Simulation summary

GeSi3 (#115), phosphorus on the silicon site (PSi), ordered alloy, 1c site with 4 Si nearest neighbors at an average distance of 2.36 Å by HSE (remark: a further charge may be stable; this method missed its lab check) → maximum stable charge state, q_max 1 e, minimum stable charge state 0.00 e
SiH2CH3(ads) → CH3(ads) + SiH2(ads) on CoSi2(111) with Si termination by r2SCAN+rVV10//rev-vdW-DF2 (remark: the same calculation in rev-vdW-DF2 missed its lab check) → activation energy (Ea) relative to the adsorbed reactant state 0.61 eV
a free-standing (110) film of 8 cation layers cut from polar orthorhombic (Pca21) ZrO2, polar axis c, with 1 × (O replaced by 2 Cl) on each face per 37 Å² cell by r2SCAN on r2SCAN+rVV10 geometries (remark: not checked against measurements) → surface energy γ (mean of both faces, relative to the crystal and free HCl and H2O at 0 K) 0.5 J m⁻², excess energy over the bulk monoclinic (P21/c) polymorph and free HCl and H2O molecules at 0 K 202.9 meV per cation, E(parent bulk) − E(monoclinic P21/c bulk) 50.0 meV per cation, reaction energy ΔEr of the pristine film with HCl, releasing H2O, per O replaced by 2 Cl (negative if favourable) -2.613 eV, absolute electrostatic potential energy difference between the vacuum regions on either side of the slab 0.00 eV
TiO2 in its rutile form, (110) film clamped to the lattice of WO2, space group Imma by r2SCAN+rVV10 (remark: not checked against measurements) → average length of the bonds to titanium 1.914 Å, minimum bond length around Ti 1.807 Å, effective coordination number (ECoN) of Ti 5.4, maximum atomic displacement of Ti relative to its ideal position 0.28 Å, maximum atomic displacement of O relative to its ideal position 0.04 Å
gaseous SiMeF(NHSiMe3), name: fluoro(methyl)(trimethylsilylamido)silicon by ωB97M-V//ωB97X-D3(BJ) (remark: not checked against measurements) → adiabatic electron affinity (EA_a) 1.44 eV
polar Pca2₁ HfO2 with cation-site fractions of 3.12% Ba and 6.25% Nb, fully relaxed, one Hf29Nb2BaO64 special quasirandom structure (SQS), single-domain, x_1 along the long axis and x_3 along P, with P referenced to fluorite by HSE (remark: not checked against measurements) → d33 -1.8 pm/V, d31 -6.4 pm/V, d32 -1.3 pm/V, d15 -3.6 pm/V, d24 7.5 pm/V, effective piezoelectric coefficient d33,f of a clamped film along c -3.79 pm/V
the gas-phase reaction Nb(NMe2)5 + HF → NbF(NMe2)4 + HNMe2 by ωB97M-V//PBE0-D3(BJ) (remark: not checked against measurements; the reactants first form a complex; the barrier from the reactants' complex may be much higher) → enthalpy of activation at 298 K (one step, relative to separated reactants) -43.8 kJ/mol, one-step Gibbs free energy barrier at 298 K and 1 bar relative to the separated reactants -3 kJ/mol, one-step Gibbs free energy barrier at 500 K and 1 bar relative to the separated reactants 26 kJ/mol, one-step Gibbs free energy barrier at 700 K and 1 bar relative to the separated reactants 56 kJ/mol
reaction (Cp)* → cyclo[CCHCHCHCH]* + H* on Si-terminated C54-TiSi2(111) by RPBE//rev-vdW-DF2 (remark: not checked against measurements; the surface itself rearranges) → ΔEr (each adsorbed species calculated separately) 0.45 eV
ionizing electron–SeO2(OH) collision in the gas phase that yields the SeO2 cation, a neutral OH fragment and 2 free electrons by CCSD(T)//ωB97X-D3(BJ) (remark: not checked against measurements) → reaction threshold energy from thermochemistry at 0 K 12.67 eV
reaction of Ir(CH2CHCH2)3 vapor with 9 equiv of HCOOH gas yielding solid iridium, 18 equiv of CO gas and 33/2 equiv of H2 gas by rev-vdW-DF2 (remark: this method missed its lab check, putting depositions too far uphill) → reaction energy without zero-point or thermal corrections 21.06 eV, free energy of reaction, ΔGr, at 200 °C and a partial pressure of 1 bar for each gas 0.87 eV, free energy of reaction, ΔGr, at 300 °C and a partial pressure of 1 bar for each gas -2.47 eV, free energy of reaction, ΔGr, at 400 °C and a partial pressure of 1 bar for each gas -5.85 eV
the aqueous cleavage of the Mo-O bond of MoO2(OH)-OMoO2OH (a cluster model of MoO3) by H2SO4, 3 further explicit waters, etchant at 1 mol/L, its parts already together, a path on which the metal first binds the new group by r2SCAN-D4/SMD//B3LYP-D4 (remark: this method missed its lab check; no saddle was found, so a constrained structure stands in for it; in ωB97M-V/SMD it lies below a neighboring minimum, so is no barrier from that side; includes the metal's uptake of water; the metal may hold too few waters; forms with a further bridge, which can be much lower, were left out) → Gibbs free energy of TS2 (Mo–O bond cleavage) relative to the separated reactants at 25 °C 29.0 kJ/mol
Ni2ZrSi2 (#139) by HSE (remark: not checked against measurements) → SF, summed over both spins 31.3 Å⁻², average Fermi velocity 7.46 ×10⁵ m/s, N(EF) 0.366 states/(eV atom)